Simulation summary

At the r2SCAN level, the ScCd3(0001) surface (space group P6_3/mmc) (12.0 Å film) shows a specific surface energy of 0.85 J m⁻².
At the vdW-DF-cx level, the YScN2(100) surface (space group P4/nmm) (10.1 Å film) (remark: doubtful: it includes the strain energy of another functional's geometry) shows a specific surface energy of 2.48 J m⁻².
At the EAM (force field) level, the face-centered cubic ruthenium metal(311) surface (11.5 Å film) shows a specific surface energy of 2.95 J m⁻².
According to PET-OMAD-S (machine-learned potential), the PtCuAl4(11-20) surface (space group R-3m) (6.2 Å film) has a specific surface energy of 1.43 J m⁻².
At the PBEsol level, the MnP-type nickel monosilicide(001) surface (11.2 Å film) (remark: doubtful: it includes the strain energy of another functional's geometry) shows a specific surface energy of 2.13 J m⁻².
According to SevenNet-0 (machine-learned potential), the (010) surface of MgZnO2 (space group Cm) (8.2 Å film) has a specific surface energy of 1.13 J m⁻².
At the EAM (force field) level, the WMo5(100) surface (space group P2/m) (8.1 Å film) shows a specific surface energy of 2.83 J m⁻².
According to WC, the (010) surface of Ga3Al2P4As (space group Cm) (3.9 Å film) (remark: doubtful: it includes the strain energy of another functional's geometry) has a specific surface energy of 0.71 J m⁻².
At the PBE level, the beta-trisilicon tetranitride(0001) surface (space group P6_3/m) (5.8 Å film) (remark: doubtful: it includes the strain energy of another functional's geometry) shows a specific surface energy of 2.57 J m⁻². When Si3N4 (phase not stated) is measured, the mean surface energy is 1.8 J/m² (powder, clean, not oxidised).
At the LDA level, the (101) surface of LaMn2Si2 (space group I4/mmm) (11.1 Å film) (remark: doubtful: it includes the strain energy of another functional's geometry) shows a specific surface energy of 2.00 J m⁻².
At the PET-MAD-S 1.6 (machine-learned potential) level, the (001) surface of titanium mononitride (TiN) (4.3 Å film) shows a specific surface energy of 1.53 J m⁻².
At the r2SCAN level, the (11-20) surface of CrMoCN (space group P-6m2) (6.9 Å film) (remark: doubtful) shows a specific surface energy of 3.01 J m⁻².
According to PBE, the Li3In(110) surface (space group Fm-3m) (7.0 Å film) has a specific surface energy of 0.63 J m⁻².
At the PET-OMAD-S (machine-learned potential) level, the Cu2ZrWO6(11-20) surface (space group R-3) (7.8 Å film) shows a specific surface energy of 0.98 J m⁻².
According to PET-OMat-S (machine-learned potential), the (110) surface of L10 MnGa (space group P4/mmm) (13.4 Å film) has a specific surface energy of 1.30 J m⁻².
According to RPBE, the (10-10) surface of Sc2InN3 (space group P-3m1) (11.1 Å film) (remark: doubtful: it includes the strain energy of another functional's geometry) has a specific surface energy of 2.62 J m⁻².
At the PBEsol level, the (10-10) surface of palladosilicide (dipalladium silicide) (5.6 Å film) shows a specific surface energy of 1.77 J m⁻².
According to LDA, the (010) surface of chromium diantimonide (CrSb2) (space group Pnnm) (16.9 Å film) (remark: doubtful: it includes the strain energy of another functional's geometry) has a specific surface energy of 1.22 J m⁻².
According to PBEsol, the (100) surface of WOS (space group Cmmm) (13.8 Å film) has a specific surface energy of 0.93 J m⁻².
At the PBE level, the C54 titanium disilicide(010) surface (space group Fddd) (10.2 Å film) (remark: doubtful: it includes the strain energy of another functional's geometry) shows a specific surface energy of 1.92 J m⁻².
At the PET-MAD-S 1.6 (machine-learned potential) level, the (010) surface of BaCa2F6 (space group Immm) (8.7 Å film) shows a specific surface energy of 0.97 J m⁻².
At the MACE-MPA-0 (machine-learned potential) level, the ordered Mg0.75Zn0.25O(110) surface (space group P4/mmm) (10.6 Å film) shows a specific surface energy of 0.68 J m⁻².
At the SevenNet-l3i5 (machine-learned potential) level, the HfZr2CN2(001) surface (space group Immm) (4.9 Å film) shows a specific surface energy of 1.99 J m⁻².
At the PBE level, the (100) surface of IrO2 (space group P42/mnm) (6.8 Å film) shows a specific surface energy of 1.89 J m⁻².